Calculated properties

r²SCAN run on Cu2SnO3 in Imm2, no. 44, (132)-oriented surface, Cu-terminated, with SnO2 beneath finished: vacuum work function = 4.9 eV
r²SCAN+rVV10 run on AgNb2Se4S2 in C2/m finished: nearest-neighbour bond length d(Nb–S) = 2.47 Å, nearest-neighbour bond length d(Ag–S) = 2.48 Å, nearest-neighbour bond length d(Ag–Se) = 2.59 Å, nearest-neighbour bond length d(Nb–Se) = 2.62 Å
r²SCAN run on Ag3PO4 in I-42m, (110) surface, ending in half a plane of Ag over O finished: vertical relaxation of surface silver (negative towards the centre of the slab) = -0.75 Å
r²SCAN run on silver subfluoride (Ag2F), neutral missing silver atom, silver chemical potential at its upper limit finished: E_f = 0.7 eV
r²SCAN run on Ca3TaO6 in R-3, (11-20) surface, ending in O over Ca and, on the other side, ending in O over 2 Ca finished: surface energy averaged over both terminations = 0.81 J/m2, mean surface stress (f_xx + f_yy)/2 (tension positive) = 0.5 N/m
r²SCAN run on Sr2CuFeO3S in P4/nmm, no. 129, neutral missing iron atom, iron chemical potential at its upper limit finished: E_f = 3.4 eV
DD-RSH-CAM run on YAG (Y3Al5O12) in Ia-3d, Zr on Al's site, site 16a at 0 0 0 (remark: further charges may be stable) finished: PL FWHM (300 K, hole capture, initial charge 0) = 0.75 eV
HSE06 run on BaLa2ZnO5 in I4/mcm, no. 140, (112)-oriented surface, terminated by half a plane of Zn2O2, with O beneath, from the bulk band edges finished: EA = 0.8 eV
r²SCAN run on PtGaO2 in R-3m, (10-11) surface, ending in half a plane of Ga over O finished: vacuum work function = 5.0 eV
HSE06 run on alpha-quartz SiO2 in P3221, Hf on Si's site next to a vacancy of Si (remark: Hf_Si–v_Si(-4) can rearrange into a lower defect; Hf_Si–v_Si(-4) has rearranged away from the named sites; Hf_Si–v_Si(-4) may not be converged; Hf_Si–v_Si can rearrange into a lower defect) finished: net spin moment at charge -4 = 0 μ_B
r²SCAN run on Ag3Sb in Pmm2, no. 25, (001)-oriented surface, terminated by half a plane of Sb, with Ag beneath finished: vacuum work function = 4.4 eV
r²SCAN run on PdS2O7 in P2_1/c, no. 14 finished: magnetic moment per atom = 0.0 Bohr magnetons per atom